Simulation summary

Cu$_{2}$HgSnS$_{2}$Se$_{2}$ in C2, No. 5, P replacing S, on 1 of 8 sublattice sites by r²SCAN -> energy of substitution 0.95 eV
YScPd in Pnma, No. 62, Co replacing Pd, on 1 of 8 sublattice sites by r2SCAN+rVV10 (remark: doubtful: it includes the strain energy of another functional's geometry) -> energy of substitution 1.74 eV
Pt$_{7}$Ag$_{5}$ in Cm, No. 8, Fe replacing Pt (site 5 of 7), on 1 of 21 sublattice sites by r²SCAN -> energy of substitution -0.41 eV
Pt$_{12}$AuSb$_{3}$ in P4/mmm, No. 123, Fe replacing Pt (site 1 of 5), on 1 of 24 sublattice sites by r²SCAN -> energy of substitution -0.53 eV
RuCo2NiAl4 in C2, Cu substituting for Ni, 1 in 4 by GGA-PBEsol -> energy of substitution 0.83 eV
Hf2Zr2NbS10 in P3m1, Se substituting for S (site 4 of 10), 1 in 30 by HSE06+D3(BJ) (remark: doubtful: it includes the strain energy of another functional's geometry) -> energy of substitution 0.54 eV
Cu$_{2}$HgSiSe$_{2}$Te$_{2}$ in C2, No. 5, S replacing Te, on 1 of 8 sublattice sites by r2SCAN+D4+SOC (remark: doubtful: it includes the strain energy of another functional's geometry) -> energy of substitution -0.67 eV
La$_{2}$Cr$_{2}$C$_{3}$ in C2/m, No. 12, Fe replacing Cr, on 1 of 8 sublattice sites by r²SCAN -> energy of substitution 0.48 eV
Ba4GeP in P4/mmm, As substituting for P, 1 in 4 by HSE -> energy of substitution -0.30 eV
Mg$_{2}$Ge in P4/nmm, No. 129, Cd replacing Mg (12-fold site), on 1 of 16 sublattice sites by PET-MAD-S 1.6 (machine-learned potential) -> energy of substitution 0.53 eV
AgCu2I4 in I-4, Te substituting for I, 1 in 20 by HSE -> energy of substitution 1.16 eV
YCuS$_{2}$ in P2$_{1}$2$_{1}$2$_{1}$, No. 19, P replacing S (site 1 of 2), on 1 of 16 sublattice sites by GGA-PBEsol -> energy of substitution 2.16 eV
Rb$_{5}$Co$_{2}$O$_{4}$ in P$\bar{1}$, No. 2, Ni replacing Co (3-fold site), on 1 of 8 sublattice sites by GGA-PBEsol -> energy of substitution 0.15 eV
Pt$_{3}$Cu$_{5}$ in Cmmm, No. 65, Li replacing Cu (site 1 of 3), on 1 of 20 sublattice sites by GGA-PBEsol -> energy of substitution -0.45 eV
Mg$_{5}$ZnO$_{6}$ in R32, No. 155, H replacing O (site 1 of 3), on 1 of 24 sublattice sites by r2SCAN+rVV10 -> energy of substitution 6.99 eV
In$_{5}$AlP$_{6}$ in Pmm2, No. 25, Ge replacing In (site 2 of 3), on 1 of 10 sublattice sites by r²SCAN (remark: doubtful) -> energy of substitution 1.54 eV
La$_{2}$Se$_{3}$ in P2$_{1}$/m, No. 11, Te replacing Se (4-fold site), on 1 of 24 sublattice sites by MACE-MPA-0 (machine-learned potential) -> energy of substitution 0.87 eV
YbB2 in P6/mmm, C substituting for B, 1 in 36 by MS-PBEl (remark: doubtful: it includes the strain energy of another functional's geometry) -> energy of substitution -0.17 eV
ZrMo2VS8 in Imm2, Sc substituting for Mo, 1 in 4 by r2SCAN+D3(BJ) -> energy of substitution -0.26 eV
KH3O2 in P21/c, Ba substituting for K, 1 in 8 by LDA (remark: doubtful: it includes the strain energy of another functional's geometry) -> energy of substitution 0.91 eV
Rb$_{2}$SeF$_{4}$Br$_{2}$ in I4/mmm, No. 139, Cs replacing Rb, on 1 of 8 sublattice sites by GGA-PBEsol -> energy of substitution -0.05 eV
CaZnIn$_{5}$ in P4/mmm, No. 123, Hg replacing Zn, on 1 of 4 sublattice sites by WC (remark: doubtful: it includes the strain energy of another functional's geometry) -> energy of substitution -0.21 eV
inverse spinel Mg2TiO4 in Imma, P substituting for O (next to 3 Mg and 1 Ti), 1 in 16 by r²SCAN (remark: doubtful: it includes the strain energy of another functional's geometry) -> energy of substitution 8.12 eV
GaAl$_{7}$Sb$_{8}$ in P3m1, No. 156, Sn replacing Al (site 3 of 7), on 1 of 21 sublattice sites by GGA-PBEsol -> energy of substitution 0.85 eV